Ga₃In₂As₅ (I-4m2, No. 119), uniaxial strain ∥ [110]: +1.5%
functional: revTPSS
remark: doubtful: the gap is so narrow that the bands may be crossed or inverted
calculated direct gap E_g,dir: 0.090 eV
observed: Ga0.6In0.4As (alloy, F-43m): band gap 0.9 eV (polycrystal, direct, n-type, extrapolated to 0 K, optical absorption)

TaCu₃Te₃Se (R3m, No. 160), biaxially strained by +1.2% in the (10-10) plane
functional: r2SCAN
calculated direct gap E_g,dir: 1.769 eV

Ag₅Li₃O₄ (C2/m, No. 12)
functional: HSE06
calculated direct gap E_g,dir: 1.937 eV

galaxite (Al₂MnO₄)
functional: r2SCAN
calculated direct gap E_g,dir: 3.227 eV

tetragonal TiPbO₃ (P4mm, No. 99), biaxially strained by -1.2% in the (110) plane
functional: vdW-DF-cx
calculated direct gap E_g,dir: 2.850 eV

In2Si2O7 (C2/m), at 12 GPa
functional: r2SCAN
calculated direct gap E_g,dir: 4.047 eV

orthorhombic Ba₂SiO₄ (Pnma, No. 62), under an applied pressure of 6 GPa
functional: HSE06@PBE
calculated direct gap E_g,dir: 6.844 eV

HfSi₅N₈ (Pm, No. 6)
functional: PBE0@PBE
calculated direct gap E_g,dir: 5.071 eV